DFT results

Within LAK, La on Ti's site in a stack of monoclinic HfO2(010) between TiN(001) electrodes (1.0 Å from the electrode's outer plane at interface 1, at a site bonded to 5 N + 1 O, 9.4×10¹³ per cm²) (remark: one site in one model; includes a wider rearrangement of the stack; only its sign was checked against measurements) is found to have an electron injection barrier shift (positive = EWF increase) of -0.13 eV.